Computed values

tetragonal BaLaTi2O6 in P4/mmm, neutral interstitial nitrogen (N_i), 30-atom cell by r2SCAN meta-GGA → maximum atomic displacement in the host lattice 0.748 Å